[LDA on r²SCAN+rVV10 geometries] a free-standing (-101) film of 8 cation layers cut from monoclinic (P21/c) ZrO2, with 1 HF taken up on each face per 35 Å² cell (remark: not checked against measurements): surface energy (mean of both faces, relative to the crystal and free HF at 0 K) = 0.47 J/m2, energy relative to the bulk monoclinic (P21/c) phase and free HF at 0 K = 129.2 meV per cation, energy change from the bare film (per HF taken up, negative if favorable) = -2.316 eV
[one-shot HSE06 on r²SCAN+rVV10 orbitals and geometries] a free-standing (111) film of 3 cation layers cut from polar orthorhombic (Pca21) HfO2, polar axis c, 1×2 cell, with 1 × (O²⁻ added on the positive face and O²⁻ taken off on the negative face) per 90 Å² cell (remark: not checked against measurements): surface energy (mean of both faces) = 1.31 J/m2, energy relative to the bulk monoclinic (P21/c) phase = 683.8 meV per cation, energy of the crystal that it was cut from relative to the bulk monoclinic (P21/c) phase = 71.9 meV per cation, energy change from the bare film (per pair of charges put on the faces, negative if favorable) = 0.223 eV, change in ionisation energy from the bare film (from the bulk band edge, mean of both faces) = -0.03 eV
[r²SCAN+rVV10] slab model of the antipolar orthorhombic Pbca Hf0.5Zr0.5O2 (010) surface (free-standing, 6 cation layers), indices for lattice parameters 10.0, 5.2 and 5.1 Å, cation planes alternately Hf and Zr, ε_biaxial = +1.5%, pristine surfaces (remark: not checked against measurements): surface energy (mean of both faces, relative to the equally strained crystal) = 1.94 J/m2, energy relative to the bulk monoclinic (P21/c) phase without strain = 567.7 meV per cation, energy of the equally strained crystal that it was cut from relative to the bulk monoclinic (P21/c) phase without strain = 41.1 meV per cation, magnitude of the difference between its faces' vacuum levels = 0.04 eV